- Y4SiGeS2 (1 0 0) surface in I-4m2, 5.6 Å thick: r²SCAN+SOC work function 3.54 eV
- Ni3AuBi8 (0001) surface in R-3, 11.2 Å thick: r²SCAN (remark: doubtful: the cells may differ in a second way, such as a distortion that only some of them made, so their differences needn't come from the stated change) surface energy 0.80 J/m²
- Al5P2As2Sb (11-20) surface in R3m, 8.0 Å thick: GGA-PBEsol electron affinity 4.38 eV
- CuCNS in P63mc, Cd substituting for Cu, 1 in 8: r²SCAN substitution energy 1.86 eV